DFT results

[HSE06] YAG (Y3Al5O12) (space group Ia-3d), Ir on Al's site, on the 16a site with 6 O neighbours at a mean 1.92 Å: zero-phonon line (ZPL) for electron capture at q = +1 = 3.68 eV, E_rel (e⁻ capture at q = +1) = 0.92 eV, average phonon energy for electron capture in charge state +1 = 84 meV, Huang–Rhys factor S (lower bound, electron capture, q = +1) = 10.9, classical energy barrier to non-radiative electron capture by the defect in charge state +1 = 2.08 eV, photoluminescence peak energy for radiative recombination of a conduction-band electron with the defect in charge state +1 = 2.77 eV
[RPBE//r2SCAN+rVV10] chlorinated monoclinic HfO2(-111), with 9.2 Cl per nm², reaction Hf* + Cl* + NH3(g) → Hf(NH2)* + HCl(g) at a top Hf atom (originally bonded to 4 O and 3 Cl), 1.31 nm² cell (remark: not checked against measurements; a state may be metastable; includes the strain of a crowded layer; may include a rearrangement of the surface): ligand uptake energy (negative = exothermic) = -1.54 eV
[HSE06] zinc-blende Ge0.5Si0.5 (space group F-43m), interstitial C, ordered structure, charge state +1, 1 unpaired electron (remark: from a small supercell, whose images affect the defect strongly): smallest eigenvalue of the on-site force-constant matrix of C = 3.5 eV/Å², on-site IFC of C (intermediate axis) = 22.1 eV/Å², C self-force constant along the stiffest principal axis = 28.4 eV/Å²
[transition-state theory on rev-vdW-DF2//r2SCAN+rVV10] fluorinated (10-10)-oriented wurtzite ZnO, fluorine areal density 11.9×10¹⁴ cm⁻², ligand transfer F* + CH3COOH → CH3COO* + HF, which hands CH3COO to a top Zn atom (originally bonded to 4 F and 1 O), 1.34 nm² surface cell (remark: r2SCAN+rVV10 missed its lab check on barriers; a lower path may exist; the products lie above the transition state; the surface is metastable, as it has a lower form): log10 of the reaction rate per free site (s⁻¹) from the gas at 1 Torr and 250 °C = 4.3, log10 of the reaction rate per free site (s⁻¹) from the gas at 1 Torr and 350 °C = 3.6, log10 k (k in s⁻¹) at 150 °C, starting from the adsorbed state = 6.8, log10 k (k in s⁻¹) at 250 °C, starting from the adsorbed state = 7.9, log10 k (k in s⁻¹) at 350 °C, starting from the adsorbed state = 8.7
[harmonic transition-state theory on optB88-vdW//rev-vdW-DF2] elementary step CH2CHCH2* → CH2CHCH* + H* on RhAl(110) (Al/Rh termination, Al(CH3) precoverage 4.0 nm⁻²), surface cell area 1.01 nm² (remark: the same calculation in rev-vdW-DF2 missed its lab check on clean surfaces' barriers): log₁₀ of the forward rate constant kf (s⁻¹) at 200 °C = 1.8, log₁₀ of the forward rate constant kf (s⁻¹) at 300 °C = 3.7, log₁₀ of the forward rate constant kf (s⁻¹) at 400 °C = 5.1, log10 of the backward rate constant in site⁻¹ s⁻¹ at 300 °C and unit coverages = 8.0
[r²SCAN] monoclinic ZrO2 (space group P21/c), Pt at the Zr position, spin-polarized, total moment 0 μB at charge state 0 and 1 μB at charge state -1 (remark: one charge is never the lowest (negative U); such barriers missed their lab check, and real ones can be far lower): Marcus electron-capture barrier, q = 0 = 0.01 eV
[r2SCAN with half a core hole] amorphous In-Ga oxide (In:Ga = 1:5), random O atom, defect-free (remark: such values missed their lab check; a learned potential made the glass): centre of gravity of the oxygen K-edge absorption spectrum over 528–548 eV, with 1 eV broadening and calibration to the measured peak of ZnO, averaged across 64 sites = 539.27 eV, normalized first moment of the O K-edge XAS over 528–548 eV (1 eV broadening, energy axis aligned to the experimental ZnO peak, lowest of 64 sites) = 538.74 eV, O K-edge absorption centroid (528–548 eV, 1 eV broadening, calibrated to the measured ZnO peak, maximum over 64 sites) = 540.20 eV, site-to-site variation (1σ) in the O K-edge XAS centroid energy across 64 sites = 0.29 eV, O K-edge XAS centroid (528–548 eV, 1 eV broadening, calibrated to the measured ZnO peak, averaged over the 37 O sites bonded to 3 Ga) = 539.41 eV, O K-edge XAS centroid (528–548 eV, 1 eV broadening, calibrated to the measured ZnO peak), averaged over the 21 sites bonded to 1 In and 2 Ga = 539.10 eV
[r2SCAN+rVV10] bare Ge(100), with buckled dimers (p(2×2)), reaction WF6 → WF5* + F* (dissociative adsorption), 1.28 nm² cell (remark: the saddle covers only part of the step): zero-point vibrational energy (ZPVE) correction to the barrier height, measured from the adsorbed state = 0.00 eV, difference in zero-point energy between the transition state and the separated reactants = 0.02 eV
[RPBE] C diffusion along the symmetric tilt grain boundary of hcp Ru with boundary plane (11-21) and tilt axis [1-100] (remark: the same calculation in r2SCAN missed its lab check): energy of substitutional C relative to the lowest-energy C configuration there = 1.26 eV, interstitial carbon energy relative to the most stable carbon state there = 0.00 eV
[LAK on r2SCAN geometries] a-InGaZnO (In:Ga:Zn = 3:2:1), O atom (bonded to 1 In and 2 Ga; 1.90 Å from the defect) at an O vacancy holding two H (charge +2; as one H on metal and a hydroxyl; the missing O was bonded to 2 In and 2 Ga; nearest metals Ga at 1.7 Å, In at 2.3 Å, In at 2.4 Å, Ga at 2.6 Å and In at 3.5 Å) (remark: such values missed their lab check; a learned potential made the glass): ¹⁷O quadrupole coupling constant (C_Q) = 4.31 MHz
[r²SCAN] non-crystalline In-Ga oxide of metal composition In:Ga = 1:1, O atom (of those within 4 Å) whose 1s level changes most at an O vacancy (charge 0) (remark: such values missed their lab check; a learned potential made the glass; some sites may ionize in a larger cell; some sites aren't minima in HSE06; some sites include a lasting rearrangement of the glass): ¹⁷O NMR quadrupolar coupling magnitude abs(C_Q), averaged over 32 sites = 4.55 MHz, smallest absolute ¹⁷O NQCC (C_Q) of 32 oxygen sites = 1.58 MHz, largest absolute ¹⁷O NQCC (C_Q) of 32 oxygen sites = 6.85 MHz, variability (1 SD) in the magnitude of the ¹⁷O QCC (C_Q) across 32 sites = 1.41 MHz, site-averaged ¹⁷O quadrupolar coupling magnitude abs(C_Q) over 5 sites bonded to 3 Ga = 5.77 MHz, mean magnitude of the ¹⁷O quadrupolar coupling constant C_Q over the 11 sites coordinated by 2 In and 1 Ga = 5.08 MHz
[TASK] interstitial O defect in the near-interface region of a SiO2/4H-SiC(11-20) stack, 1.7 Å into the 4H-SiC from interface 2, bonded to 3 Si at charge +2, bonded to 1 C + 1 Si at charge -2 (remark: one site in one model; includes a wider rearrangement of the stack; the defect moves or rebonds away from this site; not converged with the cell's size; the same calculation in HSE06 missed its lab check): thermodynamic charge-state transition energy (+2/0) measured from the valence band top of 4H-SiC = 0.80 eV